Simulation summary

crystal; system; method; polycrystalline P-wave velocity [km s⁻¹]; polycrystalline transverse sound velocity [km s⁻¹]; Debye temperature from elastic constants [K]; measured
ZnSe; ε_biax = +3% in the (110) plane; DFT (PBEsol); 4.223; 2.339; 272.1; unstrained ZnSe (F-43m): longitudinal speed of sound = 4.27 km/s (298 K), transverse speed of sound = 2.46 km/s, Debye temperature = 271 K (calorimetric, extrapolated to 0 K)